First-principles data

According to rVV10, AlGaI₆Sn [R3] has a formation energy of -0.9 eV/atom.

At the vdW-DF2 level, AsIn₃P₂ [P6₃mc] shows a formation energy of -0.2 eV/atom.

At the vdW-DF3-opt1 level, Hg₂SSeTe₂Zn₂ [Fmm2] shows a formation energy of -0.3 eV/atom.

According to DFT-HSE06, Au₄Bi₂PSb [I4̄] has a formation energy of 0.1 eV/atom.

According to optPBE-vdW, Al₃CdInO₈Zn [Cm] has a formation energy of -2.3 eV/atom.

At the DFT-PBEsol level, ScTiCu4GaAl [P4/mmm] shows a formation energy of -0.4 eV/atom.

At the DFT-r2SCAN level, Ba₄Hf₃O₁₂Zr [P4/mmm] shows a formation energy of -3.6 eV/atom.

According to DFT (LDA), GaHfNiPd [F4̄3m] has a formation energy of -0.7 eV/atom.

At the r2SCAN+D3(BJ) level, AlInS₃ [R3m] shows a formation energy of -1.0 eV/atom.

At the MACE-MPA-0 (machine-learned potential) level, Sc5GaN6 [P2/m] shows a formation energy of -1.6 eV/atom.

At the DFT-PBEsol level, Al₅N₆Sc [P3m1] shows a formation energy of -1.5 eV/atom.

At the DFT-r2SCAN level, chalcopyrite copper gallium disulfide shows a formation energy of -0.7 eV/atom.